r2SCAN+D4 run on MgZn4O5 (space group C2/m), (100) surface, 13.0 Å film finished: specific surface energy = 2.46 J m⁻²
PBE run on monoclinic BiMnSe2I (space group C2/m) finished: total magnetic moment per atom = 1.00 μB/atom